First-principles data

r²SCAN gives a Ga atom (with a share of the trapped electrons; neighbours O at 1.88, 1.88 and 2.00 Å; nearest metal In at 2.67 Å; 1.7 Å from the defect) at an O vacancy holding one H (charge -1; as H on metal; the missing O was bonded to 3 In and 1 Ga; nearest metals Ga at 1.7 Å, In at 1.9 Å, In at 2.4 Å, In at 2.5 Å and In at 3.6 Å) in amorphous indium gallium oxide with an atomic In:Ga ratio of 3:1 (remark: a learned potential made the glass; it may ionize in a larger cell; metals trap two of the electrons, and in HSE06 such forms are almost never as stable as charge +1) a gain of s electrons in the atom's sphere (relative to the same atom without the defect) of 0.11.

rev-vdW-DF2 gives an ordered monolayer of the amine C4H11N (R-NH2 → RNH2*, R = butyl) on bare rutile TiO2(110) (2.61 molecules per nm², 1 per cell) (remark: this kind of calculation missed its lab check; sensitive to the slab's thickness) a monolayer thickness (from the uncoated surface's top atom to the molecules', not counting H) of 3.1 Å.

r2SCAN+rVV10 gives interstitial N in GaAlSb2 in P-4m2 (an ordered alloy) a Bader charge of the N atom (defect charge +1) of -2.07 e, a Bader charge of the N atom (defect charge 0) of -2.07 e and a Bader charge of the N atom (defect charge -1) of -2.07 e.

HSE06 predicts that a defect pair of a S dopant on a C site and the C self-interstitial in 4H-SiC (at a hexagonal (h) C lattice site, total spin moment 0 μB in the +2 charge state and 1 μB in the +1 charge state) (remark: it has rearranged away from the named sites; the pair isn't bound at some charges; the carrier changes its orbital on the way; such barriers missed their lab check, and real ones can be far lower) has a classical capture barrier from the configuration-coordinate curves (hole capture at charge +1) of 0.10 eV and a Marcus capture barrier (hole capture at charge +1) of 0.08 eV.

binary-encounter-Bethe (BEB) theory on G0W0 levels//ωB97X-D3(BJ) gives gaseous Mo(PF3)5 (name: pentakis(trifluorophosphine)molybdenum) (remark: not checked against measurements) a total electron-impact ionization cross section at 10 eV of 0.393 Å², a total electron-impact ionization cross section at 12 eV of 1.23 Å², a total electron-impact ionization cross section at 15 eV of 2.81 Å², a total electron-impact ionization cross section at 20 eV of 7.20 Å², a total electron-impact ionization cross section at 30 eV of 17.7 Å² and a total electron-impact ionization cross section at 50 eV of 28.6 Å².

r²SCAN predicts that B on N's site next to interstitial H in h-BN in P63/mmc (at the measured lattice, charge -1) has a Bader charge of B (one atom 0.6 Å from the defect's centre) of 1.08 e, a Bader charge of B (one atom 1.4 Å from the defect's centre) of 1.22 e, a Bader charge of B (mean over 2 atoms 1.9 Å from the defect's centre) of 0.97 e, a Bader charge of N (mean over 2 atoms 2.4 Å from the defect's centre) of -2.22 e, a Bader charge of B (one atom 2.6 Å from the defect's centre) of 2.22 e and a Bader charge of N (mean over 3 atoms 2.8 Å from the defect's centre) of -2.23 e.

ωB97M(2)//PBE0-D3(BJ) predicts that the gas-phase reaction CH2CCHNH2 → CHCCHNH + H2 (remark: the same calculation in ωB97M-V missed its lab check on main-group barriers) has an activation enthalpy at 298 K (one step) of 297.9 kJ/mol.

r²SCAN predicts that a single C atom inserted into amorphous Ta75Si25 (averaged over amorphous models, bottleneck saddle of the minimum-barrier percolation path) (remark: a learned potential made the glass) has a distance from C to the nearest host atom of 2.00 Å and a coordination number of C of 5.

r²SCAN predicts that an In atom (neighbours O at 2.15, 2.20, 2.21, 2.21 and 2.45 Å; H at 1.83 Å; nearest metal In at 3.00 Å; 1.83 Å from the defect) at an O vacancy holding two H (charge 0; as two H on metals; the missing O was bonded to 1 In and 2 Ga; nearest metals Ga at 1.8 Å, In at 2.2 Å, Ga at 2.4 Å, Ga at 3.4 Å and Ga at 3.8 Å) in amorphous In-Ga-Zn-O (In:Ga:Zn = 2:3:1) (remark: not checked against measurements; a learned potential made the glass; with the core hole its sign may differ) has an initial-state In 1s binding-energy shift (relative to its element's mean in the defect-free film) of 0.29 eV and an initial-state In 1s binding-energy shift (relative to the same atom without the defect) of -0.33 eV.

r2SCAN-D4/SMD//B3LYP-D4 predicts that the aqueous cleavage of the Si-H bond of Si(OH)3-H by water (helped by NH3) (3 further explicit waters, etchant at 1 mol/L, associative path) (remark: this method missed its lab check) has a Gibbs energy barrier at 25 °C (largest rise from the reactants or any minimum reached first) of 63.0 kJ/mol and a log10 of the Eyring rate per bond in s⁻¹ (25 °C, 1 mol/L of etchant) of 1.8.

r²SCAN predicts that an O atom (bonded to 3 Ga at 1.89 to 1.90 Å) in amorphous In-Ga-Zn-O (In:Ga:Zn = 1:4:1) (undefected host, quenched structure no. 5) (remark: such values missed their lab check; a learned potential made the glass) has a quadrupole coupling C_Q of ¹⁷O of 6.02 MHz and a field-gradient asymmetry η of 0.27.

HSE06 on r2SCAN geometries predicts that a Zn atom (bonded to 4 O at 1.91 to 2.10 Å) in amorphous In-Ga-Zn-O (In:Ga:Zn = 1:2:1) (undefected host, quenched structure no. 6) (remark: such values missed their lab check; a learned potential made the glass) has a quadrupole coupling C_Q of ⁶⁷Zn of 24.1 MHz.

RPBE//rev-vdW-DF2 predicts that the reaction Ir(cod)(Cp)* → Ir(cod)* + (Cp)* on Ir(211) (cod: 1,5-cyclooctadiene) (remark: an adsorbate's ring lies on the surface, and has nearly left its metal; the path may rise further; only an estimate, as no saddle converged) has an activation barrier from the adsorbed reactant of 1.20 eV.

LDA on r2SCAN+rVV10 geometries gives an unsupported (010) nanosheet comprising 6 cationic layers of orthorhombic Pca21-HfO2 (polar axis c, 2×1 cell, bare, doped with 1 Si for Hf per 53 Å² cell, dopants in the second cation layer at the face with the higher vacuum level before doping) (remark: the same calculation in r2SCAN+rVV10 missed its lab check) a segregation energy from the film's middle (negative if favorable) of -0.551 eV per Si.

LAK on r2SCAN geometries predicts that ZnSe (space group F-43m) doped with 3.4×10²⁰ cm⁻³ Na occupying 1.56% of the Zn sublattice (periodically repeated neutral dopants, lattice constants fixed at the undoped r2SCAN values, no SOC) (remark: the same calculation in HSE06 missed its lab check) has a calculated change in the band gap (undoped host with as many holes in jellium) of 0.006 eV, a rise of the absorption edge (undoped host with as many holes in jellium) of 0.185 eV, an optical effective mass (undoped host with as many holes in jellium) of 0.704 m_e and a unscreened plasma energy (undoped host with as many holes in jellium) of 0.820 eV.

r²SCAN predicts that Zr_i at the undissociated 60° dislocation core in Si in Fd-3m (Burgers vector 1/2⟨110⟩, line along ⟨110⟩, glide plane (111), core structure: glide set, with a 5/7 ring and its core atoms paired along the line, one defect per 15.4 Å of line) (remark: not checked against measurements) has a transition level above the bulk valence band (+1/0, in the bulk) of 0.64 eV and a transition level above the bulk valence band (0/-1, in the bulk) of 0.70 eV.